ωB97X-D3(BJ) run on gaseous Si(CH2tBu)(OMe)3, name: trimethoxy(neopentyl)silane finished: zero-point energy = 7.641 eV
r2SCAN+rVV10 run on m-phase Hf0.5Zr0.5O2 (P21/c) with a titanium content of 12.5% of all cations, epitaxially strained to the (111) plane of the polar phase at 0% biaxial strain, in its own lowest-energy orientation, single Hf14Zr14Ti4O64 SQS (remark: the monoclinic phase is strongly distorted) finished: mean Born dynamical charge of Ti = 5.36 e, mean Born dynamical charge of Hf = 5.28 e, mean Born dynamical charge of Zr = 5.38 e, mean Born dynamical charge of O = -2.67 e
HSE06 on r2SCAN geometries run on amorphous ternary oxide containing indium and zinc in a mole ratio of 1 to 3, Zn atom (neighbours O at 1.93, 1.93 and 2.03 Å; H at 1.60 Å; nearest metal Zn at 2.62 Å; 1.6 Å from the defect) at an O vacancy holding one H (charge +1; as H on metal; the missing O was bonded to 2 In and 2 Zn; nearest metals Zn at 1.8 Å, Zn at 2.3 Å, In at 2.5 Å, In at 2.6 Å and Zn at 2.8 Å) (remark: such values missed their lab check; a learned potential made the glass) finished: ⁶⁷Zn quadrupolar coupling constant C_Q = 15.8 MHz, electric field gradient asymmetry parameter = 0.84
transition-state theory on r2SCAN+rVV10 run on amorphous Al2O3 with 7.2 OH per nm², Mo(CO)6 adsorbed on a full inhibitor layer of bis(dimethylamino)dimethylsilane (bound by SiMe2(NMe2)2 + H* → SiC4H12N* + C2H7N; 1.8 per nm²), 1.11 nm² cell, gas at 10 Pa (remark: not checked against measurements; one patch of a glass that a learned potential made; the slab has a lower form; with estimated vibrations) finished: log10(equilibrium coverage) of the molecularly adsorbed species at 250 °C, as a fraction of sites and with reactions neglected = -8.2
r2SCAN+rVV10 run on 2L α-In2Se3 (AcBbA/BcCaB, tetrahedral sides inward), stacking listed bottom to top, anions in uppercase, under an out-of-plane electric field D/ε0, positive pointing up, fixed atomic positions, step = top minus bottom vacuum potential, excluding the drop of the applied field itself (remark: not checked against measurements) finished: potential step at an applied field of -2 V/nm = -3365.3 mV, potential step at an applied field of -1 V/nm = -1682.6 mV, potential step at an applied field of -0.4 V/nm = -673.3 mV, potential step at an applied field of 0 V/nm = -0.4 mV, potential step at an applied field of 0.4 V/nm = 672.5 mV, potential step at an applied field of 1 V/nm = 1680.8 mV
HSE06 hybrid DFT run on tin atom replacing tellurium in a free-standing 2H-MoTe2 monolayer (remark: such values missed their lab check) finished: charge-state transition level (0/-) referenced to the VBM = 0.94 eV, charge-state transition level (0/-) under the CBM = 0.63 eV, (0/-1) transition level referenced to vacuum = -4.28 eV
RPBE//rev-vdW-DF2 run on splitting of surface-bound TiCl4 into adsorbed TiCl3 and one chlorine adatom on the silicon-terminated (111) face of C54-structure TiSi2 precovered with 8.8 extra silicon atoms per square nanometer, surface cell area 1.36 nm² (remark: the reactant is unbound in this method, so this means little) finished: forward barrier Ea,fwd, referenced to the adsorbed reactant = 0.60 eV
HISS run on V_O–NH complex near the a-SiO2/a-InGaZnO4 interface (model 2), 1.2 angstroms inside the InGaZnO4 (amorphous) from interface 1 (remark: one site in one model; the defect moves or rebonds away from this site; a nearby site is lower; a lower structure may be missing; not checked against measurements) finished: E_bind(NH) (relative to the isolated radical, Fermi energy at the VBM of amorphous InGaZnO4, positive if exothermic) = -0.58 eV, NH binding energy referenced to the isolated radical (Fermi level at the center of the amorphous InGaZnO4 bandgap, positive if favorable) = 1.92 eV
ωB97M-V/SMD//B3LYP-D4 with no outer waters run on aqueous [Au(C3H4N2)(H2O)]⁺, linear, singlet, ligand bound by 1 ring N, protonated at ring N; ligand, in any protonation state: imidazole finished: E(HOMO) = -9.497 eV, ε_LUMO (orbital may be diffuse) = 0.665 eV, solvation energy ΔE_solv in implicit solvent = -244.1 kJ/mol, dipole moment about the center of mass = 2.06 D
r2SCAN meta-GGA run on rhombohedral SnMo6Se8 in No. 148 finished: unit-cell parameter a referred to hexagonal axes = 9.629 Å, c-axis length of the hexagonal unit cell = 11.944 Å
rev-vdW-DF2 run on 5-atom Ag cluster on α-cristobalite SiO2(101) with 4.9 F per 100 Å², without surface reaction (remark: the same calculation in r2SCAN+rVV10 missed its lab check; the program warned about an electronic state) finished: energy of the heaped or upright form less the flat-lying form = 0.05 eV
r2SCAN with HSE06 band edges run on zinc-blende CdS, B_Cd, atoms exchanged with reservoirs of the pure elements (remark: not checked against measurements) finished: formation energy for EF in the middle of the band gap = 1.71 eV, stable charge state q at midgap EF = 1 e
ωB97M-V/SMD//B3LYP-D4 run on third transition state in the aqueous oxidation of the Si-P bond of SiH2(OH)-PH2 (a cluster model of phosphorus-doped silicon) by H2O2, 3 further explicit waters, etchant at 1 mol/L, multistep oxidation; at this point: P-O forms, Si-P breaks, O-O breaks and 2 H transfers finished: Si-P Wiberg bond order (bond to the leaving group) = 0.68, intrinsic atomic orbital (IAO) charge on the Si center = 1.10 e, IAO charge q(P) of the leaving atom = -0.21 e
DD-r2SCAN run on monoclinic ZrO2 in No. 14, Rh_Zr, spin magnetic moments of 0 and 1 μB in charge states -1 and -2, respectively (remark: one charge is never the lowest (negative U); the host also self-traps holes; such values missed their lab check) finished: Eem^vert (h⁺ capture, initial q = -2) = 2.90 eV, vertical absorption energy for exciting a valence band electron to the defect at charge -1 = 5.57 eV
HSE06 hybrid DFT run on sinoite (Si2N2O), Vac_N, charge -2, spin 1/2, about C1 symmetry, nucleus: Si with 1 O at 1.64 Å and 3 N at 1.68 to 1.75 Å, 3.24 Å from the atom with the most spin (remark: the isotropic part lacks core polarization) finished: ²⁹Si isotropic hyperfine coupling constant = -61.0 MHz, A_dip(²⁹Si) (A∥ = A_iso + 2A_dip) = -2.93 MHz
PW6B95-D3(BJ) on a saddle from the learned potential OrbMol-v2 run on gas-phase oxidative addition Ru(C2H5)Cp(CO) + H2 → RuH2(C2H5)Cp(CO) (remark: not checked against measurements; DFT didn't confirm this saddle) finished: TS electronic energy relative to the isolated reactants (singlet surface, step 2 of 2) = -43.0 kJ/mol